DFT results

| Formula | System | Theory | Remark | Result |
|---|---|---|---|---|
| C at the Σ13 (31-40)[0001] symmetric tilt grain boundary in hcp Ru | one segregated atom for every 0.83 nm² of boundary | r²SCAN | only its sign was checked against measurements; the host has moments that may be an artifact | Rice-Wang change in work of separation per solute atom, solute left in its as-cleaved position (negative if embrittling) -0.01 eV; change in the Griffith work of interfacial separation due to the solute (solute left at the site where cleavage finds it) 0.00 J/m2 |
| amorphous InGaZnO4 of low density (5.24 g/cm³) | Ga atom (bonded to 4 O at 1.82 to 1.89 Å), defect-free, quenched sample 1 | r²SCAN with semicore states | such values missed their lab check; a learned potential made the glass | ⁷¹Ga quadrupolar coupling constant C_Q 18.0 MHz |
| α-quartz SiO<sub>2</sub> | oxygen interstitial, spin magnetic moments of 0 and 1 μB in charge states 0 and -1, respectively | r²SCAN + one-dimensional multiphonon theory with HSE06 coupling | a lower electronic state was found; from an extrapolated curve; other routes probably dominate; such values missed their lab check badly, and real capture can be far faster | direct multiphonon electron capture cross-section at 300 K, charge state 0 1.4e-21 cm² |
| conversion of surface-bound cyclo[C(CHCH)CHCHCHCH] to cyclo[C(CHCH)CCHCHCH] by O adatoms, with OH* as co-product, on Ir(211) | - | RPBE//rev-vdW-DF2 | - | E<sub>a</sub> relative to separately adsorbed reactants 2.07 eV |